Hf2TiC3 [P-3m1]
functional: DFT (r2SCAN)
V/N: 12 Å3/atom

monoclinic Na3OsO4(OH)2 [No. 11]
functional: r²SCAN and HSE06
low-frequency dielectric constant: 8